Simulation summary

Compound & Space group & Case & Functional & Remark & Result \\
\hline
β-Si3N4(10-10) slab, initially unpassivated, carrying adsorbed chlorine at an areal density of 9.1 atoms/nm² & - & reaction HCl(g) → Cl(surface) + 1/2 H2(g), 1.32 nm² cell & rev-vdW-DF2//r2SCAN+rVV10 & not checked against measurements; a rebuilt layer, which a real surface needn't reach & avg. reaction energy, zero to current coverage -0.73 eV \\
aqueous cleavage of the Ge-Ge bond of GeH3-GeH3 (a cluster model of germanium) by water & - & 3 further explicit waters, in pure water, direct path with no adduct & ωB97M-V/SMD//B3LYP-D4 & this method missed its lab check & electronic energy of the reactant complex relative to the isolated reactants -18.7 kJ mol⁻¹; ΔE_el(INT, bond cleaved, new group on the central atom) vs. separated reactants 124.2 kJ mol⁻¹; ΔE_elec of the H-transfer transition state TS2 vs. separated reactants 124.7 kJ mol⁻¹; ΔE_el(separated reactants → product complex) 0.2 kJ mol⁻¹ \\
perovskite SrTiO3 with 4 Ca for Sr in 8 formula units & - & one quasi-random cell, (001) film clamped to the lattice of SrMoO3, space group Pm, pseudocubic axes a ≤ b & DFT-PBEsol & not checked against measurements; the perovskite cell's tilts and polarity may come from its cation order; for one orientation of the dopants; omits the quantum motion that keeps real SrTiO3 non-polar; includes local shifts around the defects & average polar shift of Ti in the a direction 0.185 Å; mean Ti polar displacement along the b axis 0.122 Å; mean polar off-centring of titanium along the c axis 0.000 Å \\
gallium mononitride (GaN) & - & Cu substitutional on Ga (CuGa), charge +1, spin 3/2, about C3v symmetry, nucleus: Ga with 4 N at 1.94 to 1.95 Å, 5.51 Å from the atom with the most spin, mean of 3 alike & hybrid DFT (HSE06) & the isotropic part lacks core polarization & isotropic hf interaction constant a of ⁶⁹Ga -3.05 MHz; ⁶⁹Ga anisotropic hyperfine parameter b (A∥ = a + 2b) 0.14 MHz \\
bare C54-TiSi2(001) & - & surface Ti atom (bonded to H and 8 Si; level with the adsorbate-free surface's top heavy atom) beside intact adsorbed SiH2Cl2, coverage 0.64 per nm² & PBEsol ΔSCF on r2SCAN+rVV10 geometries & its lab check passed, but had no case like this; the thin slab distorts; the surface is metastable, as it has a lower form; at best metastable, as a reacted form is lower & Ti 2p3/2 CLS relative to the substrate component 0.51 eV \\
TiN(111), with a full layer of O in the places of the next N, and H on one O in three & - & Cl atom (bonded to Ti; one of 4 alike) of intact adsorbed TiCl4, coverage 1.08 per nm² & PBEsol ΔSCF on r2SCAN+rVV10 geometries & its lab check passed, but had no case like this; an idealized termination & E_B(Cl 2p3/2) (E_F = 0, calibrated to one experimental line) 197.97 eV \\
gas-phase dissociation SiMeF → SiF + CH3 & - & - & B2GP-PLYP-D3(BJ)//ωB97X-D3(BJ) & not checked against measurements & ΔE_diss(0 K) 3.12 eV \\
MoO2Cl2 adsorbed on Ru(0001) bearing a monolayer H overlayer in fcc hollows & - & coverage 0.99 per nm², intact & r2SCAN+rVV10 & - & net Bader charge of the adsorbate -0.05 e; change in work function on adsorption (ΔΦ) 0.16 eV \\
amorphous Ga2O3 with an O vacancy & - & 180-atom sample no. 2, Fermi level at the conduction band minimum, against ½O2 & hybrid DFT (HSE06) & a learned potential made the glass; not checked against measurements & formation energy of the most stable site plus percolation barrier for migration, charge +2 5.18 eV \\
interstitial carbon at the coincidence boundary between NiAl(110) and the Ta-terminated (0001) surface of WC-type TaN & - & one solute atom per 1.51 nm², matched at 13:20 surface cells, rotated by 16.1°, TaN strained by 1.5% and -0.6% & DFT (r2SCAN) & this method missed its lab check; an idealized interface, with no sites tried inside the TaN; a lower, rearranged form isn't counted; the host has moments that may be an artifact; the conductor would break within itself first & Rice-Wang strengthening energy per solute atom (positive = strengthening, negative = embrittling), solute remaining on the NiAl surface 0.88 eV; solute-induced change in the work of separation per unit area, with the solute left on the NiAl fracture surface 0.09 J/m^2 \\
elemental silicon (Si) & - & defect pair of a substitutional Bi dopant and a substitutional C dopant (BiSi–CSi), charge 0, C3v symmetry, atom: the defect's C, with 3 Si and 1 Bi as neighbours & DFT (r2SCAN) & - & largest wavenumber from the one-atom partial Hessian (rest of the lattice frozen) 633 cm⁻¹; Einstein wavenumber along the intermediate principal axis (all other atoms fixed) 622 cm⁻¹; Einstein-oscillator wavenumber ν̃_E for one atom vibrating along its axis of smallest force constant in an otherwise rigid lattice 328 cm⁻¹ \\
MoZrSi & Pnma, No. 62 & r2SCAN structure, axes b < a < c & r2SCAN with spin–orbit coupling + Boltzmann transport with a constant mean free path & the same calculation in r2SCAN missed its lab check; a component's sign depends on the scattering that is assumed & initial slope dρ_H/dB of the ordinary Hall resistivity for B ∥ a at 295 K (negative if electron-like) 1.75 ×10⁻¹⁰ m³/C; ordinary R_H (B ∥ b, B → 0, 295 K) -4.56 ×10⁻¹⁰ m³/C; low-field ordinary Hall coeff. (295 K, B ∥ c, n-type negative) 0.314 ×10⁻¹⁰ m³/C; ordinary Hall coefficient R_0 in the weak-field limit at 295 K, averaged over directions (negative for electron-like carriers) -0.831 ×10⁻¹⁰ m³/C \\
amorphous Ga-Zn oxide (Ga:Zn = 1:1) & - & Ga atom (bonded to 4 O; 2.86 Å from the defect) at an O vacancy holding two H (charge +2; as one H on metal and a hydroxyl; the missing O was bonded to 2 Ga and 2 Zn; nearest metals Ga at 1.8 Å, Zn at 2.6 Å, Zn at 2.9 Å, Ga at 3.0 Å and Zn at 3.1 Å) & DFT (r2SCAN) & such values missed their lab check; a learned potential made the glass & gallium-71 quadrupolar coupling C_Q -16.9 MHz; asymmetry parameter η of the electric field gradient tensor 0.74 \\
a shorted capacitor of tetragonal (P4mm) BaTiO3 (001) between V(001) electrodes & - & 16 cation planes thick, ending in TiO2 below and BaO above, bcc V strained to fit the film, abrupt single-domain model, polarized away from the top interface, planes counted from the interface that the polarization points away from & r2SCAN+rVV10 & not checked against measurements; the electrode is strained by up to 5.9% & cation–anion polar displacement along the film normal in cation plane 7 0.14 Å; cation–anion polar displacement along the film normal in cation plane 8 0.15 Å; cation–anion polar displacement along the film normal in cation plane 9 0.13 Å; cation–anion polar displacement along the film normal in cation plane 10 0.15 Å; cation–anion polar displacement along the film normal in cation plane 11 0.12 Å; cation–anion polar displacement along the film normal in cation plane 12 0.14 Å \\
non-crystalline In–Ga–Zn oxide with [In]:[Ga]:[Zn] = 1:3:6 & - & O atom (neighbours Zn at 1.90 Å (which has 3 O), Ga at 1.92 Å (4 O), Zn at 2.02 Å (4 O); 2.32 Å from the defect) at an O vacancy (charge +1; the missing O was bonded to 1 Ga and 3 Zn; nearest metals Ga at 1.6 Å, Zn at 2.0 Å, Zn at 2.0 Å, Zn at 2.6 Å and Zn at 3.5 Å) & DFT (r2SCAN) & a learned potential made the glass; this form is never the stable one in HSE06 & N_s↑ − N_s↓ in the atom's PAW sphere 0.006 electrons; p-orbital spin population in the atom's PAW sphere 0.055 electrons \\
C–Nb pair (neutral atoms, isolated) & - & lowest electronic state found, relative to the separate atoms & scalar-relativistic r2SCAN & not checked against measurements & interatomic potential energy U(r) at r = 0.4 Å 991.5 eV; interatomic potential energy U(r) at r = 0.45 Å 717.0 eV; interatomic potential energy U(r) at r = 0.5 Å 531.8 eV; interatomic potential energy U(r) at r = 0.6 Å 307.6 eV; interatomic potential energy U(r) at r = 0.7 Å 180.7 eV; interatomic potential energy U(r) at r = 0.8 Å 104.9 eV \\
Kr–Pb pair (neutral atoms, isolated) & - & lowest electronic state found, head-on collision, by centre-of-mass energy & scalar-relativistic LDA & not checked against measurements; lacks spin-orbit coupling, which matters here & r_min(E = 1 eV) 2.374 Å; r_min(E = 3 eV) 2.151 Å; r_min(E = 10 eV) 1.853 Å; r_min(E = 30 eV) 1.559 Å; r_min(E = 100 eV) 1.238 Å \\
HfSiO4 & I41/amd & Nb on Hf's site & r2SCAN with HSE06 band edges & this method missed its lab check & most positive thermodynamically stable charge state 1 e; lower limit of the stable charge states -1 e \\
Ge-doped monoclinic ZrO2 (P21/c) with 6.25% of cation sites doped and uncompensated O vacancies on 3.12% of O sites & - & stress-free, one quasi-random Zr30Ge2O62 cell & r2SCAN+rVV10 & - & ECN of Ge 3.0; mean bond distance of Ge to its bonded neighbours 1.962 Å; ECN of Zr 6.6; mean bond distance of Zr to its bonded neighbours 2.136 Å; ECN of O 3.3; mean bond distance of O to its bonded neighbours 2.131 Å \\
gas-phase abstraction Ir(MeCp)(chd) + OH → Ir(cyclo[C(CH2)CHCHCHCH])(chd) + H2O & - & chd: 1,3-cyclohexadiene & ωB97X-D3(BJ) & - & activation entropy at 298 K and 1 bar relative to the separated reactants on the doublet surface -128.0 J/(mol K); zero-point energy of the doublet transition state relative to the separated reactants -3.0 kJ mol⁻¹ \\
the gas-phase reaction Si(CH3)2(N(CH3)2)2 + SiCl(OSiH3)3 → SiCl(CH3)2(N(CH3)2) + Si(OSiH3)3(N(CH3)2) & - & second reactant: a molecular model of a chloride; surface modeled: silica & r2SCAN-D4//ωB97X-D3(BJ) & not checked against measurements; part of the path wasn't followed, so the barrier may be higher & enthalpy of activation at 298 K (singlet pathway, from separated reactants) 85.6 kJ mol⁻¹ \\
zirconium(IV) silicate (ZrSiO4) & I41/amd, No. 141 & Na interstitial (Na_i) & DD-RSH-CAM & - & d_NN(Na–O) at q = +1 1.99 Å; d_NN(Na–O) at q = 0 2.01 Å \\
Al2O3 on arsenic-terminated (001) In0.5Ga0.5As & - & As atom (bonded to 1 H at 1.51 Å, 1 Al at 2.44 Å, 1 Ga at 2.53 Å and 1 In at 2.65 Å; bonded to the added H; 1.4 Å into the In0.5Ga0.5As from the interface) at a regular As-As bond with added H (charge +1; 1.4 Å into the In0.5Ga0.5As from the interface) in a stack & r2SCAN ΔSCF on HSE06 geometries & atoms' shifts narrowly missed their lab check; one small model of the interface; the alloy is an ordered stand-in & As 3d XPS chemical shift relative to the average binding energy inside defect-free In0.5Ga0.5As 0.59 eV \\
reaction SiCl2N(C(CH3)(NCH3))(CH3)* → Me-amd* + SiCl2* on Ni/Si-terminated NiSi(010) (axes b < a < c) & - & Me-amd: N,N'-dimethylacetamidinate & harmonic transition-state theory on rev-vdW-DF2 & this method missed its lab check on barriers & base-10 logarithm of the forward reaction rate constant in s⁻¹ at 200 °C 9.2; base-10 logarithm of the forward reaction rate constant in s⁻¹ at 300 °C 9.9; base-10 logarithm of the forward reaction rate constant in s⁻¹ at 400 °C 10.5; log10 of the backward rate constant in site⁻¹ s⁻¹ at 300 °C and unit coverages 3.9 \\